DFT results

[rev-vdW-DF2] bond scission of adsorbed CHCHCHCHC that gives CCHCHCHC* and H* on rhodium (111): d_TS(C-H), breaking bond = 1.50 Å, imaginary frequency of the transition state (magnitude, rigid slab) = 704 cm^-1, net Bader charge of the adsorbate at the transition state = -0.53 e, ZPE(TS) − ZPE(reactant state) = -0.13 eV
[HISS] regular C-C bond with added O near the interface of SiO2 on the polar faces of 4H-SiC (model 4), in the 4H-SiC, 1.1 Å away from interface 1 with SiO2, Si face (0001) (remark: one site in one model; the defect moves or rebonds away from this site; the passivant doesn't stay bonded at the defect; includes a wider rearrangement of the stack; not checked against measurements): dissociation energy for release of a free O atom, defect charge q = +2 in both initial and final states = 5.94 eV, dissociation energy for release of a free O atom, defect charge q = +1 in both initial and final states = 6.01 eV, energy required to remove the bound O as a free atom when the Fermi level lies at the 4H-SiC valence band maximum (VBM) = 5.94 eV
[rev-vdW-DF2] CH3C(N)(O)N_ads on copper (111): carbon–oxygen bond length in the adsorbate = 1.44 Å
[ωB97X-D3(BJ)] gaseous GaMe(Me-amd)⁺, singlet, cation of: (N,N'-dimethylacetamidinato)(methyl)gallium: stockholder (Hirshfeld) charge on Ga = 0.74 e, sum of Hirshfeld atomic charges over the CH3 ligand = 0.02 e, Hirshfeld charge on the N,N'-dimethylacetamidinato ligand = 0.24 e
[r2SCAN meta-GGA] a-In–Ga–Zn–O with cation ratio In:Ga:Zn = 4:2:3, Ga atom (bonded to 4 O at 1.81 to 1.90 Å), pristine structure from quench run 6 (remark: such values missed their lab check; a learned potential made the glass; the sign means little, as η is near 1): nuclear quadrupole coupling constant C_Q of ⁷¹Ga = -19.1 MHz, electric-field-gradient (EFG) asymmetry η = 0.98
[ωB97X-D3(BJ)] gaseous CuO⁻, singlet, anion of: copper monoxide: ZPVE = 0.045 eV, harmonic vibrational frequency = 732 cm^-1
[a collision-limit estimate on r2SCAN-D4//PBE0-D3(BJ)] the gas-phase reaction MoF2Cl3 → MoFCl3 + F (remark: not checked against measurements): log10 of an upper bound on the high-pressure rate constant in s⁻¹ at 200 °C = -23.4, log10 of an upper bound on the high-pressure rate constant in s⁻¹ at 300 °C = -16.3, log10 of an upper bound on the high-pressure rate constant in s⁻¹ at 400 °C = -11.4
[transition-state theory on ωB97M-V//r2SCAN+rVV10] amorphous SiO2 with 4.1×10¹⁴ OH/cm², reaction O-H* + (O)2Si(OEt)2* → (O)3Si(OEt)* + EtOH (later ligand exchange; following O-H* + Si(OEt)4 → O-Si(OEt)3* + EtOH and then O-H* + O-Si(OEt)3* → (O)2Si(OEt)2* + EtOH; the grafted Si is bonded to two O of the surface), surface supercell of 1.45 nm² (remark: r2SCAN+rVV10 missed its lab check on barriers; may be largely strain; one patch of a glass that a learned potential made): log10 of the rate constant in s⁻¹ at 100 °C = -11.4, log10 of the rate constant in s⁻¹ at 200 °C = -6.3, log10 of the rate constant in s⁻¹ at 300 °C = -3.0, log10 of the rate constant in s⁻¹ at 400 °C = -0.7